Relaxed structures from a DFT study of interstitial H near the interface of amorphous HfO2 on monolayer WSe2

They can include metastable forms and reference structures, such as a clean host or a free molecule. Learned potentials proposed many of the starting structures, and made any amorphous part.

A periodic cell (H9Hf50O104Se32W16, charge +1), relaxed in HSE06+D3(BJ):
211
Lattice="13.1978 0 0 0 11.4296 0 0 0 20.1295" pbc="T T T"
Se 6.97 3.537 1.541
Se 8.641 6.424 1.537
Se 2.014 0.676 1.631
Se 5.307 0.71 1.613
Se 8.657 0.686 1.551
Se 11.952 0.69 1.596
Se 0.385 3.538 1.587
Se 3.646 3.514 1.615
Se 10.321 3.535 1.552
Se 2.015 6.412 1.607
Se 5.278 6.401 1.572
Se 11.951 6.402 1.569
Se 0.385 9.264 1.601
Se 3.636 9.301 1.623
Se 6.996 9.287 1.576
Se 10.307 9.273 1.576
W 5.334 2.619 3.241
W 8.649 2.599 3.185
W 11.932 2.594 3.242
W 0.364 5.444 3.24
W 3.653 5.435 3.235
W 10.289 5.449 3.192
W 6.984 5.456 3.172
W 5.318 8.333 3.202
W 8.644 8.321 3.205
W 11.932 8.299 3.236
W 7.004 11.191 3.219
W 10.29 11.174 3.232
W 2.01 2.582 3.271
W 2.025 8.315 3.267
W 0.374 11.157 3.277
W 3.674 11.176 3.285
Se 7.028 3.573 4.83
Se 5.336 6.412 4.811
Se 8.629 6.4 4.826
Se 2.02 0.682 4.935
Se 5.374 0.722 4.905
Se 8.645 0.716 4.87
Se 11.915 0.696 4.907
Se 3.664 3.543 4.897
Se 0.357 3.557 4.907
Se 10.265 3.562 4.861
Se 2.004 6.392 4.886
Se 11.906 6.393 4.887
Se 0.365 9.243 4.918
Se 3.696 9.252 4.912
Se 6.987 9.27 4.852
Se 10.277 9.261 4.882
H 2.892 5.856 7.046
H 5.845 6.718 7.019
O 5.484 3.464 7.268
H 8.496 7.074 7.305
H 0.337 0.381 7.492
O 0.909 2.107 7.703
O 3.541 6.15 7.695
O 0.157 10.886 7.709
O 10.959 2.579 7.795
O 6.14 6.365 7.867
O 8.412 7.747 7.99
Hf 5.959 1.737 8.061
O 4.025 0.977 8.236
O 2.807 9.439 8.23
O 7.948 1.379 8.448
O 1.045 7.701 8.54
Hf 12.669 3.173 8.617
O 13.12 5.041 8.55
Hf 4.997 4.767 8.678
O 11.941 8.657 8.911
Hf 2.362 1.912 8.966
O 10.69 6.405 9.031
O 6.02 11.18 8.966
O 3.179 3.797 9.099
Hf 2.991 7.563 9.114
Hf 0.642 9.664 9.095
Hf 9.909 2.046 9.307
Hf 10.012 8.265 9.309
O 4.994 8.545 9.347
Hf 4.075 10.521 9.318
Hf 6.837 7.513 9.471
O 8.765 3.762 9.602
Hf 12.737 6.717 9.568
O 5.774 2.912 9.719
O 9.858 11.254 9.673
O 8.119 9.216 9.85
O 2.157 0.069 9.879
Hf 7.802 11.242 9.887
O 6.462 5.517 10.148
O 11.788 1.368 10.165
O 0.932 2.898 10.211
O 4.039 6.026 10.198
O 11.31 3.658 10.317
H 4.374 2.525 10.517
Hf 9.93 5.199 10.597
O 1.631 6.299 10.581
O 2.23 9.087 10.641
O 8.809 7.047 10.718
Hf 2.348 4.46 10.932
O 13.032 10.589 10.902
O 3.576 2.166 10.984
Hf 7.321 3.309 11.023
O 8.39 1.462 11.071
O 13.124 8.031 11.208
O 10.494 9.013 11.217
Hf 11.148 11.155 11.273
O 11.566 6.088 11.393
O 4.357 10.741 11.382
O 6.405 7.836 11.575
O 7.108 10.501 11.711
Hf 12.662 2.653 11.766
Hf 5.227 6.056 11.876
Hf 1.638 10.938 11.85
O 8.842 4.338 12.104
Hf 8.48 8.761 12.077
Hf 1.726 7.749 12.151
O 6.323 1.883 12.337
O 0.885 4.241 12.332
O 3.742 4.685 12.351
O 3.836 7.797 12.438
O 6.334 4.432 12.498
Hf 4.471 1.164 12.556
O 0.79 1.257 12.61
O 11.268 1.28 12.627
Hf 5.314 9.326 12.61
Hf 11.716 7.649 12.68
O 9.399 10.66 12.901
Hf 7.696 0.5 13.174
O 1.365 9.456 13.196
O 2.913 0.151 13.328
O 11.789 3.703 13.296
O 9.762 8.061 13.532
O 0.457 7.021 13.564
O 7.183 8.919 13.711
O 5.627 11.255 13.657
O 8.616 2.234 13.795
O 11.972 9.448 13.773
Hf 7.861 4.202 13.932
O 3.681 2.446 13.963
O 5.25 6.287 14.044
Hf 0.024 5.019 14.106
O 7.997 6.195 14.124
Hf 10.583 2.383 14.23
O 11.44 6.182 14.154
Hf 4.283 4.342 14.397
Hf 1.849 1.52 14.469
O 2.714 5.581 14.59
O 4.851 8.969 14.631
O 0.644 3.08 14.812
Hf 10.288 9.965 14.807
O 10.508 0.566 15.132
O 6.24 3.836 15.053
O 9.609 4.24 15.144
Hf 6.648 7.513 15.081
Hf 9.76 6.468 15.188
Hf 0.369 9.333 15.162
O 7.69 11.415 15.153
Hf 3.53 7.273 15.266
O 1.194 11.243 15.45
Hf 5.625 10.714 15.617
O 2.195 8.652 15.782
O 10.203 8.295 16.005
O 11.473 2.598 16.112
O 13.144 5.136 16.116
O 11.949 10.166 16.195
O 5.218 7.083 16.413
O 2.271 2.072 16.462
O 4.22 3.963 16.502
O 7.956 6.886 16.455
O 6.052 1.12 16.698
O 13.133 7.856 16.674
O 6.651 9.371 16.666
O 4.009 11.077 16.829
O 8.102 2.856 16.896
Hf 0.212 3.211 16.9
Hf 8.235 0.776 17.035
O 9.566 10.64 17.006
Hf 11.397 0.564 17.075
Hf 6.172 3.382 17.061
O 10.157 5.813 17.123
O 2.977 6.561 17.076
Hf 10.081 3.716 17.278
Hf 1.912 0.141 17.411
O 0.061 1.176 17.592
Hf 12.414 6.16 17.834
Hf 1.725 7.985 17.834
O 9.942 1.648 17.949
Hf 10.628 8.979 17.874
O 6.453 5.13 18.021
Hf 3.189 3.117 18.065
O 11.897 4.122 18.139
Hf 4.731 6.447 18.232
Hf 8.139 6.41 18.325
O 1.375 9.927 18.271
O 1.401 3.76 18.355
Hf 5.035 0.512 18.462
O 7.283 0.029 18.622
Hf 6.98 9.408 18.642
O 5.196 2.585 18.654
O 8.808 8.398 18.665
O 3.082 1.138 18.785
O 11.345 7.489 18.84
O 11.545 10.634 18.774
O 8.978 4.566 18.948
O 0.802 6.608 18.872
O 6.437 7.457 18.943
O 3.622 8.044 18.958
O 3.613 4.95 19.142
H 12.452 10.509 19.081
H 2.699 5.271 19.248
H 4.099 8.881 19.191
O 5.187 10.096 19.209
H 8.457 3.991 19.517

A periodic cell (H9Hf50O104Se32W16, charge -1), relaxed in HSE06+D3(BJ):
211
Lattice="13.1978 0 0 0 11.4296 0 0 0 20.1295" pbc="T T T"
Se 6.926 3.501 1.537
Se 8.596 6.389 1.541
Se 1.958 0.646 1.617
Se 5.263 0.674 1.594
Se 8.609 0.654 1.554
Se 11.9 0.658 1.599
Se 0.333 3.501 1.59
Se 3.597 3.478 1.605
Se 10.271 3.498 1.561
Se 1.964 6.372 1.597
Se 5.235 6.364 1.562
Se 11.9 6.365 1.571
Se 0.334 9.229 1.596
Se 10.259 9.241 1.578
Se 3.589 9.261 1.604
Se 6.953 9.251 1.568
W 5.285 2.579 3.231
W 8.595 2.565 3.193
W 11.883 2.557 3.25
W 0.319 5.41 3.239
W 3.603 5.399 3.225
W 6.936 5.417 3.169
W 10.241 5.413 3.198
W 5.271 8.297 3.188
W 8.595 8.287 3.205
W 11.885 8.264 3.235
W 10.241 11.14 3.235
W 6.949 11.153 3.211
W 1.965 2.546 3.268
W 1.977 8.276 3.254
W 0.326 11.122 3.272
W 3.623 11.139 3.26
Se 6.964 3.537 4.836
Se 5.281 6.375 4.797
Se 8.576 6.364 4.828
Se 6.932 9.235 4.849
Se 1.979 0.643 4.927
Se 5.308 0.677 4.882
Se 8.586 0.677 4.872
Se 11.87 0.657 4.913
Se 0.316 3.52 4.909
Se 3.626 3.507 4.896
Se 10.215 3.525 4.87
Se 1.963 6.359 4.884
Se 11.862 6.359 4.889
Se 0.323 9.208 4.913
Se 3.648 9.22 4.896
Se 10.229 9.226 4.883
H 5.779 6.778 6.98
O 5.505 3.387 7.329
H 2.737 5.702 7.275
H 8.529 7.06 7.33
H 0.382 0.358 7.553
O 3.493 6.145 7.673
O 0.156 10.854 7.689
O 0.946 2.071 7.769
O 10.972 2.535 7.82
O 6.116 6.417 7.806
O 8.45 7.75 7.996
O 2.833 9.393 8.214
O 4.066 0.967 8.381
Hf 5.96 1.753 8.361
O 7.981 1.413 8.513
O 13.106 5.045 8.476
O 1.039 7.692 8.545
Hf 12.694 3.166 8.614
O 6.111 10.907 8.602
Hf 5.014 4.789 8.662
O 11.945 8.637 8.933
Hf 2.394 1.903 9.098
O 3.171 3.805 9.06
O 10.701 6.377 9.052
Hf 0.656 9.662 9.114
Hf 2.97 7.524 9.15
Hf 4.157 10.465 9.237
Hf 9.927 2.026 9.353
Hf 6.822 7.578 9.437
Hf 10.027 8.239 9.355
O 4.956 8.471 9.373
O 8.787 3.752 9.645
Hf 12.759 6.683 9.576
O 9.822 11.268 9.728
O 5.807 3.233 9.791
O 2.111 11.406 9.831
O 8.148 9.205 9.889
Hf 7.716 11.244 9.858
O 6.465 5.722 10.111
H 6.197 1.071 10.25
O 11.797 1.351 10.202
O 0.877 2.942 10.215
O 4.008 5.95 10.234
O 11.335 3.653 10.33
Hf 9.943 5.184 10.629
O 1.626 6.252 10.595
O 2.236 9.037 10.638
O 8.881 7.046 10.791
O 13.033 10.579 10.919
Hf 2.458 4.373 10.967
O 3.243 2.189 11.103
Hf 7.358 3.221 11.066
O 8.461 1.439 11.195
O 13.133 8.021 11.217
O 10.524 9.018 11.249
O 4.386 10.746 11.295
Hf 11.139 11.154 11.3
O 11.603 6.068 11.413
O 6.424 7.899 11.587
O 7.117 10.502 11.721
Hf 12.681 2.661 11.777
Hf 1.667 10.962 11.827
Hf 5.272 6.091 11.853
O 8.92 4.274 12.146
Hf 1.738 7.727 12.143
Hf 8.49 8.78 12.084
Hf 4.449 1.274 12.357
O 0.943 4.23 12.367
O 3.834 4.675 12.39
O 3.847 7.803 12.449
O 6.341 1.994 12.5
O 6.443 4.525 12.454
O 0.773 1.233 12.645
Hf 5.319 9.379 12.595
O 11.276 1.288 12.658
Hf 11.727 7.649 12.677
O 9.418 10.657 12.928
Hf 7.688 0.53 13.155
O 1.399 9.468 13.183
O 2.983 0.178 13.266
O 11.825 3.712 13.32
O 0.47 7.052 13.594
O 9.781 8.072 13.56
O 5.622 11.284 13.61
O 7.202 8.946 13.73
O 11.99 9.461 13.763
O 8.632 2.233 13.886
Hf 7.881 4.202 13.926
O 3.723 2.454 13.96
O 5.279 6.305 14.048
Hf 0.068 5.021 14.099
O 8.027 6.201 14.129
Hf 10.601 2.386 14.233
O 11.464 6.186 14.164
Hf 1.909 1.523 14.424
Hf 4.298 4.346 14.396
O 2.728 5.598 14.582
O 4.861 8.992 14.621
O 0.703 3.09 14.821
Hf 10.311 9.964 14.795
O 6.251 3.866 15.056
Hf 6.668 7.525 15.061
Hf 0.403 9.339 15.123
O 10.498 0.572 15.161
O 9.637 4.262 15.168
Hf 9.784 6.477 15.183
Hf 3.561 7.29 15.234
O 7.695 11.418 15.151
O 1.247 11.244 15.425
Hf 5.647 10.746 15.553
O 2.218 8.66 15.775
O 10.233 8.302 16.015
O 11.508 2.598 16.113
O 13.175 5.136 16.119
O 11.983 10.18 16.181
O 5.236 7.107 16.405
O 2.301 2.073 16.463
O 4.235 3.98 16.527
O 7.971 6.902 16.454
O 6.66 9.387 16.636
O 6.07 1.149 16.679
O 13.154 7.862 16.665
O 4.035 11.092 16.804
O 8.121 2.87 16.912
Hf 0.247 3.206 16.883
Hf 8.259 0.788 17.005
Hf 6.184 3.379 17.049
O 9.582 10.642 17.038
Hf 11.419 0.566 17.073
O 10.171 5.833 17.142
O 2.999 6.568 17.055
Hf 10.106 3.726 17.269
Hf 1.944 0.139 17.381
O 0.089 1.169 17.579
Hf 12.434 6.166 17.82
Hf 1.745 7.987 17.808
O 9.966 1.658 17.946
Hf 10.65 8.983 17.873
O 6.473 5.128 18.022
Hf 3.208 3.107 18.069
O 11.919 4.133 18.135
Hf 4.747 6.44 18.206
Hf 8.158 6.41 18.311
O 1.408 9.93 18.268
Hf 5.059 0.506 18.43
O 1.418 3.743 18.367
O 7.296 0.033 18.591
Hf 6.998 9.407 18.588
O 5.216 2.579 18.657
O 8.828 8.396 18.672
O 3.106 1.123 18.781
O 11.384 7.505 18.849
O 11.596 10.628 18.772
O 0.829 6.606 18.856
O 6.451 7.46 18.927
O 8.999 4.567 18.951
O 3.643 8.035 18.951
H 12.519 10.488 19.025
O 3.622 4.955 19.141
H 2.706 5.275 19.23
H 4.125 8.871 19.173
O 5.212 10.093 19.192
H 8.454 3.982 19.485

A periodic cell (H9Hf50O104Se32W16, charge -1), relaxed in HSE06+D3(BJ):
211
Lattice="13.1978 0 0 0 11.4296 0 0 0 20.1295" pbc="T T T"
Se 8.622 0.624 1.534
Se 6.938 3.475 1.517
Se 10.286 3.476 1.54
Se 5.243 6.337 1.546
Se 8.606 6.368 1.524
Se 1.968 0.616 1.605
Se 11.913 0.632 1.587
Se 5.271 0.65 1.581
Se 0.345 3.476 1.574
Se 3.605 3.452 1.587
Se 11.909 6.342 1.556
Se 1.971 6.351 1.581
Se 0.343 9.204 1.584
Se 3.597 9.232 1.596
Se 6.958 9.225 1.558
Se 10.27 9.215 1.565
W 8.611 2.536 3.168
W 11.894 2.533 3.233
W 5.295 2.555 3.212
W 0.33 5.386 3.223
W 3.608 5.372 3.207
W 6.948 5.391 3.151
W 10.249 5.389 3.182
W 1.984 8.249 3.244
W 11.894 8.239 3.223
W 5.279 8.266 3.177
W 8.605 8.262 3.192
W 3.634 11.113 3.249
W 6.96 11.13 3.195
W 10.252 11.114 3.22
W 1.975 2.518 3.252
W 0.337 11.096 3.262
Se 6.984 3.506 4.808
Se 5.288 6.333 4.777
Se 8.584 6.341 4.818
Se 6.941 9.21 4.833
Se 1.989 0.618 4.915
Se 11.88 0.634 4.899
Se 5.321 0.654 4.868
Se 8.598 0.653 4.854
Se 0.326 3.496 4.893
Se 3.635 3.482 4.879
Se 10.224 3.499 4.851
Se 1.973 6.332 4.872
Se 11.871 6.332 4.874
Se 0.331 9.182 4.904
Se 3.657 9.191 4.885
Se 10.239 9.201 4.87
H 5.529 7.11 6.913
O 5.594 3.609 7.303
H 2.689 5.508 7.437
H 8.43 7.135 7.417
H 0.383 0.327 7.565
O 1.02 2.051 7.739
O 3.409 6.106 7.667
O 5.91 6.808 7.741
O 0.091 10.846 7.722
O 10.992 2.512 7.811
O 8.419 7.811 8.1
O 2.76 9.366 8.21
Hf 5.952 1.991 8.336
O 4.224 0.908 8.365
O 7.85 1.343 8.461
O 13.137 4.99 8.48
O 0.947 7.681 8.523
Hf 12.744 3.102 8.598
Hf 5.069 5.01 8.642
O 6.167 10.195 8.888
O 3.274 3.777 9.014
O 11.888 8.609 8.971
Hf 2.48 1.903 9.056
O 10.695 6.289 9.098
Hf 0.577 9.637 9.14
Hf 2.848 7.465 9.152
Hf 4.058 10.39 9.303
Hf 9.987 2.032 9.369
Hf 6.611 8.034 9.354
Hf 10.02 8.145 9.467
Hf 12.756 6.617 9.59
O 8.828 3.744 9.678
O 4.622 8.396 9.652
O 9.814 11.333 9.742
O 2.154 0.009 9.81
O 5.9 3.386 9.783
Hf 7.706 11.223 9.884
O 6.401 6.048 9.966
O 8.272 9.196 10.041
H 6.08 0.976 10.128
O 11.865 1.34 10.139
O 0.948 2.918 10.185
O 3.957 5.872 10.243
O 11.373 3.608 10.325
O 1.618 6.25 10.578
O 2.166 9.069 10.633
Hf 10.026 5.153 10.726
O 13.065 10.603 10.935
Hf 2.534 4.343 10.954
O 3.292 2.208 11.084
Hf 7.415 3.222 11.092
O 9.153 7.022 11.089
O 8.409 1.418 11.191
O 13.12 8.03 11.206
O 10.583 9.086 11.312
Hf 11.17 11.168 11.287
O 11.75 5.99 11.435
O 4.268 10.759 11.367
O 6.442 8.007 11.572
O 7.07 10.552 11.744
Hf 12.744 2.665 11.763
Hf 5.304 6.166 11.783
Hf 1.727 10.964 11.828
Hf 1.72 7.746 12.149
O 9.02 4.159 12.209
Hf 8.514 8.803 12.158
O 6.579 4.664 12.337
Hf 4.443 1.316 12.408
O 1 4.22 12.355
O 3.93 4.656 12.374
O 6.331 2.055 12.513
O 3.834 7.811 12.454
O 0.782 1.234 12.644
O 11.258 1.329 12.591
Hf 5.299 9.417 12.608
Hf 11.707 7.661 12.659
O 9.386 10.677 12.969
Hf 7.67 0.545 13.186
O 1.428 9.482 13.189
O 2.977 0.216 13.315
O 11.86 3.713 13.297
O 0.452 7.075 13.586
O 9.794 8.136 13.649
O 5.607 11.326 13.632
O 7.186 8.983 13.762
O 12.015 9.447 13.783
O 8.617 2.23 13.937
Hf 7.887 4.232 13.927
O 3.698 2.496 13.975
O 5.295 6.332 14.015
Hf 0.071 5.04 14.073
O 8.045 6.229 14.13
O 11.44 6.191 14.137
Hf 10.599 2.406 14.197
Hf 1.892 1.542 14.445
Hf 4.27 4.399 14.386
O 2.705 5.654 14.53
O 4.843 9.025 14.622
O 0.705 3.125 14.824
Hf 10.336 9.965 14.82
O 6.227 3.884 15.011
O 10.598 0.581 15.095
Hf 6.665 7.538 15.055
Hf 0.406 9.352 15.138
O 7.664 0.014 15.179
O 9.628 4.291 15.169
Hf 9.791 6.508 15.2
Hf 3.554 7.336 15.21
O 1.232 11.268 15.443
Hf 5.628 10.765 15.573
O 2.24 8.708 15.785
O 11.492 2.63 16.094
O 13.149 5.164 16.093
O 10.266 8.309 16.071
O 12.002 10.186 16.216
O 5.223 7.117 16.381
O 2.299 2.093 16.471
O 4.219 4.029 16.528
O 7.967 6.937 16.455
O 13.193 7.857 16.639
O 6.046 1.176 16.693
O 6.627 9.402 16.656
O 4.021 11.116 16.825
O 8.098 2.894 16.905
Hf 0.227 3.242 16.878
Hf 11.419 0.596 17.04
Hf 8.234 0.811 17.022
Hf 6.159 3.39 17.019
O 2.987 6.583 17.025
O 9.583 10.681 16.973
O 10.149 5.854 17.162
Hf 10.092 3.746 17.257
Hf 1.926 0.161 17.395
O 0.077 1.203 17.579
Hf 12.432 6.203 17.8
Hf 1.751 8.004 17.805
O 9.954 1.678 17.92
Hf 10.605 9.029 17.917
O 6.467 5.139 17.993
Hf 3.19 3.134 18.067
O 11.908 4.164 18.119
Hf 4.731 6.434 18.176
Hf 8.142 6.418 18.305
O 1.407 9.945 18.277
Hf 5.038 0.535 18.447
O 1.401 3.775 18.358
O 7.283 0.038 18.6
O 5.202 2.611 18.648
Hf 6.952 9.411 18.606
O 8.797 8.422 18.693
O 3.09 1.153 18.794
O 0.825 6.621 18.846
O 11.406 7.558 18.838
O 11.54 10.693 18.784
O 8.977 4.572 18.948
O 6.426 7.458 18.92
O 3.644 8.033 18.938
O 3.598 4.978 19.141
H 12.454 10.555 19.06
H 2.683 5.301 19.226
H 4.117 8.871 19.169
O 5.181 10.115 19.209
H 8.418 3.982 19.46
